DFT results

HSE06-D3(BJ)//r2SCAN+rVV10 with a CCSD(T) cluster correction gives the reaction O-SiH2I* + NH2 → O-SiHI* + NH3 (hydrogen abstraction by a radical; following O-H* + SiH2I2 → O-SiH2I* + HI; the grafted Si is bonded to one O of the surface) on low-cristobalite SiO2(101) carrying 4.9 single (Q³) SiOH groups per 100 Å² (1.63 nm² cell) (remark: not checked against measurements) a reaction energy after byproduct desorption, relative to the separated reactants of -0.82 eV, a pre-desorption reaction energy E_rxn (vs. separated reactants) of -1.47 eV and a ΔE_des (gaseous product) of 0.64 eV.
HSE06 on r2SCAN geometries gives an O atom (bonded to 2 In and 2 Zn; 2.68 Å from the defect) at an O vacancy holding one H (charge -1; as H on metal; the missing O was bonded to 2 In, 1 Ga and 1 Zn; nearest metals In at 1.6 Å, In at 2.0 Å, Zn at 2.2 Å, Ga at 3.3 Å and Ga at 3.4 Å) in amorphous InGaZnO4 (remark: such values missed their lab check; a learned potential made the glass; metals trap two of the electrons, and in HSE06 such forms are almost never as stable as charge +1; the sign means little, as η is near 1) a ¹⁷O C_Q of -2.68 MHz.